Calculated properties

When Fe8Co2Be5Si5 (space group I4/m, no. 87) is calculated with DFT (r2SCAN), the calculated E_gap is 0.0 eV.